First-principles data

compound & symmetry & case & theory & remark & result & observed \\
\hline
ordered Si0.5Ge0.5 & I-4m2 & 3 + 3 superlattice & DFT (PBEsol) & - & ρ 3.926 g/cc; mean distance to the closest neighbouring atom 2.390 angstrom; a-axis length 3.925 angstrom; unit cell dimension c 16.59 angstrom; average distance from Si to its 4 nearest neighbors 2.380 angstrom; average distance from Ge to its 4 nearest neighbors 2.422 angstrom & - \\
MgZnSSe & Pm & 1 + 1 superlattice & rev-vdW-DF2 & - & theoretical bandgap energy 1.8 eV & - \\
ordered Mg0.5Cd0.5O & P-4m2 & - & DFT (PBEsol) & - & elastic stiffness constant C33 134.5 GPa; elastic stiffness constant C44 44.82 GPa; highest zone-center phonon frequency of the computed cell 509.8 cm⁻¹; ν_VRH 0.383; vL (polycrystal) 5.472 km s⁻¹; polycrystalline shear wave velocity 2.386 km s⁻¹ & - \\
S2SiTa2 & - & 2D sheet, two layers, parallel, S over S & PBE+D3(BJ) & - & a-axis length 3.502 angstrom; mean distance to the closest neighbouring atom 2.503 angstrom; separation of the outermost nuclei along the surface normal 15.11 angstrom; distance between the centres of the two layers 9.186 angstrom & - \\
YNbO4 & P2/c & - & DFT (PBEsol) & - & a-axis length 5.090 angstrom; b 5.395 angstrom; unit cell dimension c 5.281 angstrom; ρ 5.662 g/cc; mean distance to the closest neighbouring atom 1.967 angstrom; β angle of the conventional unit cell 96.11 deg & YNbO4 (C2/c): density = 5.52 g/cm³ \\
Pd2SiGe & Pmc21 & 1 + 1 superlattice & PET-OMAD-S (machine-learned potential) & - & Debye temperature ΘD from the average sound velocity 335.2 K & - \\
LaPt2AlSi (lanthanum platinum aluminum silicide) & P4/nmm & - & MACE-MPA-0 (machine-learned potential) & - & shear modulus (VRH average) 26.86 GPa; VRH Young's modulus 74.29 GPa; elastic stiffness constant C11 161.2 GPa; elastic stiffness constant C12 61.43 GPa; elastic stiffness constant C13 87.22 GPa; elastic stiffness constant C33 159.5 GPa & - \\
Cd2S2TeZn & Imm2 & - & SevenNet-0 (machine-learned potential) & - & shear modulus (VRH average) 13.60 GPa; VRH Young's modulus 37.21 GPa; ν_VRH 0.368; vL (polycrystal) 3.642 km s⁻¹; polycrystalline shear wave velocity 1.664 km s⁻¹; Debye temperature ΘD from the average sound velocity 185.8 K & - \\
Sn4TeSeS6 & C2 & 1 + 1 superlattice & GLLB-SC & doubtful & directional harmonic mean hole mass ⟨1/mh*⟩⁻¹ 1.204 m0 & - \\
Mn6AgZnC2 (manganese silver zinc carbide) & P4/mmm & - & PET-OMat-S (machine-learned potential) & - & shear modulus (VRH average) 66.14 GPa; VRH Young's modulus 164.5 GPa; elastic stiffness constant C11 207.4 GPa; elastic stiffness constant C12 46.85 GPa; elastic stiffness constant C13 58.21 GPa; elastic stiffness constant C33 222.4 GPa & - \\
ordered VS0.5Se0.5Te & P3m1 & - & DFT (PBEsol) & - & magnetic moment 0.3 μ_B/atom & - \\
Cd3SSe2 & Imm2 & - & DFT (PBEsol) & - & electron effective mass m* 0.07 m0 & - \\
MgI2 (magnesium iodide) & - & 2D sheet, two layers, parallel, I over a deeper I & r2SCAN+D3(BJ) & - & theoretical bandgap energy 4.3 eV & - \\
InTe & - & sheet, two layers, parallel, Te over Te & r2SCAN+D3(BJ) & - & electron affinity (EA) 3.8 eV & - \\
ordered AlSb0.5As0.5 & P-4m2 & 4 + 4 superlattice & DFT (PBE) & - & ρ 3.890 g/cc; mean distance to the closest neighbouring atom 2.583 angstrom; a-axis length 4.237 angstrom; unit cell dimension c 23.84 angstrom; average distance from As to its 4 nearest neighbors 2.523 angstrom; average distance from Sb to its 4 nearest neighbors 2.661 angstrom & - \\
SnS2 (tin sulfide) & - & 2D sheet, two layers, parallel, S over a deeper S & HSE06@PBE & - & theoretical bandgap energy 2.3 eV & - \\
ordered Ba0.5Sr0.5HfO3 & Fm-3m & - & DFT (PBE) & - & electron effective mass m* 0.48 m0 & - \\
VSnS4 (vanadium tin sulfide) & P2/m & - & DFT-LDA & - & density of states within about 0.4 eV of the Fermi energy 0.553 states/eV per atom; spin polarization P close to the Fermi level 26.13 %; maximum spin magnetic moment on a single atom 0.488 μ_B & - \\
BaMoO6SrZn & R-3m & 2 + 2 superlattice & DFT (PBEsol) & doubtful: it includes the strain energy of another functional's geometry & formation enthalpy -2.4 eV/atom & - \\
Eu2SeTe & P4/mmm & - & r2SCAN+rVV10 & - & theoretical bandgap energy 0.0 eV & - \\
NbS2 & - & sheet, two layers, turned 180°, S over Nb & SCAN & - & E_vac − EF 5.4 eV & - \\
AlO3Sb & Pm-3m & - & MACE-MPA-0 (machine-learned potential) & - & formation enthalpy -2.0 eV/atom & - \\
Co2FeMnNi2Pt2 & Pmmm & 1 + 1 superlattice & r2SCAN meta-GGA & - & magnetic moment 1.6 μ_B/atom & - \\
AsCd2I & - & 2D sheet, two layers, turned 180°, I over a hollow & LDA (VWN) & - & theoretical bandgap energy 0.0 eV & - \\
S4Se4Sn2WZr & C2/m & 1 + 1 superlattice & DFT (PBEsol) & - & density of states within about 0.4 eV of the Fermi energy 0.441 states/eV per atom & - \\
ordered W0.5Mo0.5S2 & P-6m2 & - & GFN1-xTB (tight binding) & doubtful: it relaxed to a cell whose proportions differ from the given one's by over 8% & elastic stiffness constant C44 9.72 GPa; ν_VRH 0.278 & - \\
InOSeY & Pmm2 & - & r2SCAN meta-GGA & doubtful: it includes the strain energy of another functional's geometry & formation enthalpy -1.8 eV/atom & - \\
BiSbSe3 & - & 2D sheet, two layers, parallel, Se over Sb & HSE06 hybrid DFT & - & theoretical lowest direct band-gap energy E_dir 0.939 eV & - \\
θ-NTa & - & - & r2SCAN meta-GGA & - & density of states within about 0.4 eV of the Fermi energy 0.040 states/eV per atom & - \\
Ni2Pt2GeSi3 & Pm & 1 + 1 superlattice & DFT (PBE) & - & formation enthalpy -0.5 eV/atom & - \\
CGe & - & 2D sheet, two layers, parallel, C over C & revTPSS & - & ionization potential (IP) 4.7 eV & - \\
hexagonal La2O3 & - & - & r2SCAN meta-GGA & doubtful & directional harmonic mean hole mass ⟨1/mh*⟩⁻¹ 1.563 m0 & - \\